We ran HSE06+D3(BJ) on HfO₃ in No. 63 and found that its lowest photon energy hν with α ≥ 10 μm⁻¹ is 7.981 eV, its optical reflectivity at a wavelength of 589 nm is 9.607 %, its real part of the complex refractive index at 589 nm is 1.898, its Im(ñ) at 589 nm is 0.000, its real part of the complex refractive index at 193 nm is 2.183 and its Im(ñ) at 193 nm is 0.021.

We ran DFT-HSE06 on Co3IrGe4 in C2/m and found that its enthalpy of formation is -0.03 eV per atom.

We ran EAM (force field) on Fe₄Ni₃ in No. 139 (remark: doubtful: it relaxed to a cell whose proportions differ from the given one's by over 8%) and found that its atomic volume is 10.7 Å3/atom.

When In2AlB2N5 in Cm is calculated with DFT-PBEsol, the calculated band-gap energy is 1.11 eV.

When OPb₂S in No. 51 is calculated with WC, the atomic volume is 21.5 Å3/atom.

We ran DFT-r2SCAN on BrLaNb₂NiO₇ in No. 123 and found that its atomic volume is 14.6 Å3/atom.

We ran PBE0-1/3 on C2H6N10S2 in P-1 (+0.5% biaxial strain in the (001) plane) and found that its calculated direct band gap is 4.799 eV.

When BeHg₃Te₄ in No. 121 is calculated with SCAN+rVV10, the enthalpy of formation is -0.20 eV per atom.